Simulation summary

Crystal  Symmetry  Case  Theory  DOS near E_F (about ±0.2 eV) [states/eV per atom]
TiSnSb  Fddd, #70  (010) surface plane, 12.1 Å thick layer  r2SCAN+D3(BJ)-ATM  0.598